First-principles data

| formula | case | functional | remark | segregation energy from a substitutional site in bulk Ir (negative if bound) [eV] |
|---|---|---|---|---|
| Ge solute atom at the [001] symmetric tilt Σ5 (210) grain boundary in face-centred cubic Ir | lowest-energy interstitial site, one solute atom per 0.83 nm² | DFT-r2SCAN | this method missed its lab check | -0.14 |